First-principles data

* tetragonal Ag₃SnGe₄P₆ (space group I4̄2m), (001) surface: DFT-r2SCAN surface energy 0.82 J/m^2
* L11 PtCu (space group R3̄m), (011̄2) surface: DFT-r2SCAN surface energy 1.71 J/m^2